According to DFT (r2SCAN), trigonal yttrium scandium indium nitride Y3Sc2InN6 (space group P3m1) (remark: doubtful) has a lattice thermal conductivity at 300 K, averaged over x, y and z of 8.562 W/m-K, a phonon thermal conductivity perpendicular to the c-axis at 300 K of 9.550 W/m-K, a κph ∥ c at 300 K of 6.587 W/m-K and an orientation-averaged phonon thermal conductivity at 300 K for isotopically pure material of 8.565 W/m-K.

According to PET-MAD-S 1.6 (machine-learned potential), K2NiF4-type ZrBa2O4 has a lattice thermal conductivity at 300 K, averaged over x, y and z of 4.103 W/m-K, a phonon thermal conductivity perpendicular to the c-axis at 300 K of 4.661 W/m-K, a κph ∥ c at 300 K of 2.987 W/m-K and an orientation-averaged phonon thermal conductivity at 300 K for isotopically pure material of 4.119 W/m-K.

At the DFT-PBEsol level, CdHgS2 (space group P-4m2) (4 + 4 superlattice) shows a lattice thermal conductivity at 300 K, averaged over x, y and z of 1.694 W/m-K, a phonon thermal conductivity perpendicular to the c-axis at 300 K of 1.898 W/m-K, a κph ∥ c at 300 K of 1.285 W/m-K and an orientation-averaged phonon thermal conductivity at 300 K for isotopically pure material of 1.721 W/m-K.

At the PET-MAD-S 1.6 (machine-learned potential) level, cubic Ga4P3Bi (space group P-43m) shows a lattice thermal conductivity at 300 K, averaged over x, y and z of 15.21 W/m-K and an orientation-averaged phonon thermal conductivity at 300 K for isotopically pure material of 15.46 W/m-K.

According to PET-OMat-S+D3(BJ) (machine-learned potential), InAl3As4 (space group I-42m) has a lattice thermal conductivity at 300 K, averaged over x, y and z of 21.29 W/m-K, a phonon thermal conductivity perpendicular to the c-axis at 300 K of 23.04 W/m-K, a κph ∥ c at 300 K of 17.78 W/m-K and an orientation-averaged phonon thermal conductivity at 300 K for isotopically pure material of 21.33 W/m-K.

According to DFT-PBEsol, tetragonal AlB2As3 (space group I-4m2) (external pressure of 7.5 GPa) (remark: doubtful: two programs disagree under PBEsol) has a lattice thermal conductivity at 300 K, averaged over x, y and z of 79.47 W/m-K, a phonon thermal conductivity perpendicular to the c-axis at 300 K of 94.55 W/m-K, a κph ∥ c at 300 K of 49.33 W/m-K and an orientation-averaged phonon thermal conductivity at 300 K for isotopically pure material of 80.59 W/m-K.

At the PET-OMAD-S (machine-learned potential) level, tetragonal Y2O2Te (space group I4/mmm) ((110) biaxial strain, ε = -0.8%) shows a lattice thermal conductivity at 300 K, averaged over x, y and z of 12.43 W/m-K, a phonon thermal conductivity perpendicular to the c-axis at 300 K of 15.54 W/m-K, a κph ∥ c at 300 K of 6.207 W/m-K and an orientation-averaged phonon thermal conductivity at 300 K for isotopically pure material of 12.69 W/m-K.

At the PET-OMAD-S+D3(BJ) (machine-learned potential) level, tetragonal zirconium oxide ZrO2 (space group P42/nmc) (+1.5% [100]/[001] shear strain) shows a lattice thermal conductivity at 300 K, averaged over x, y and z of 7.028 W/m-K, a phonon thermal conductivity perpendicular to the c-axis at 300 K of 7.746 W/m-K, a κph ∥ c at 300 K of 5.592 W/m-K and an orientation-averaged phonon thermal conductivity at 300 K for isotopically pure material of 7.065 W/m-K. Measurements on unstrained ZrO2 (P42/nmc) find a thermal conductivity of 2.3 W/(m K) (TZP ceramic). Measurements on unstrained ZrO2 (tetragonal (Y-TZP), P42/nmc) find a thermal conductivity of 3 W/(m K) (ceramic, yttria-stabilised).

According to DFT (r2SCAN), fluorite-type SrBr2 has a lattice thermal conductivity at 300 K, averaged over x, y and z of 1.530 W/m-K and an orientation-averaged phonon thermal conductivity at 300 K for isotopically pure material of 1.533 W/m-K.

At the PET-MAD-S 1.6 (machine-learned potential) level, wurtzite MgTe (space group P63mc) shows a lattice thermal conductivity at 300 K, averaged over x, y and z of 13.70 W/m-K, a phonon thermal conductivity perpendicular to the c-axis at 300 K of 12.80 W/m-K, a κph ∥ c at 300 K of 15.50 W/m-K and an orientation-averaged phonon thermal conductivity at 300 K for isotopically pure material of 14.28 W/m-K.

According to PET-OMat-S (machine-learned potential), Mg2Si (space group Fm-3m) has a lattice thermal conductivity at 300 K, averaged over x, y and z of 10.18 W/m-K and an orientation-averaged phonon thermal conductivity at 300 K for isotopically pure material of 10.86 W/m-K. In the lab, Mg2Si (Fm-3m) shows a thermal conductivity of 8 W/(m K).

According to PET-OMat-S (machine-learned potential), CuPt-ordered GaSb0.5As0.5 (superlattice with 1/1 periodicity) has a lattice thermal conductivity at 300 K, averaged over x, y and z of 16.23 W/m-K, a phonon thermal conductivity perpendicular to the c-axis at 300 K of 17.12 W/m-K, a κph ∥ c at 300 K of 14.46 W/m-K and an orientation-averaged phonon thermal conductivity at 300 K for isotopically pure material of 16.52 W/m-K.

According to PET-OMAD-S (machine-learned potential), cubic Li3PS4 (space group P-43m) has a lattice thermal conductivity at 300 K, averaged over x, y and z of 1.832 W/m-K and an orientation-averaged phonon thermal conductivity at 300 K for isotopically pure material of 1.834 W/m-K.

At the PET-OMAD-S (machine-learned potential) level, hexagonal ordered Si0.5Sn0.5 (space group P-6m2) ((0001) biaxial strain, ε = -1%) shows a lattice thermal conductivity at 300 K, averaged over x, y and z of 29.05 W/m-K, a phonon thermal conductivity perpendicular to the c-axis at 300 K of 31.99 W/m-K, a κph ∥ c at 300 K of 23.18 W/m-K and an orientation-averaged phonon thermal conductivity at 300 K for isotopically pure material of 32.50 W/m-K.

At the DFT (r2SCAN) level, cubic sodium barium mercury antimonide NaBaHgSb (space group F-43m) shows a lattice thermal conductivity at 300 K, averaged over x, y and z of 0.407 W/m-K and an orientation-averaged phonon thermal conductivity at 300 K for isotopically pure material of 0.407 W/m-K.

At the DFT (r2SCAN) level, rhombohedral ordered Mg0.5Zn0.5S (space group R3m) shows a lattice thermal conductivity at 300 K, averaged over x, y and z of 15.96 W/m-K, a phonon thermal conductivity perpendicular to the c-axis at 300 K of 17.11 W/m-K, a κph ∥ c at 300 K of 13.65 W/m-K and an orientation-averaged phonon thermal conductivity at 300 K for isotopically pure material of 16.69 W/m-K.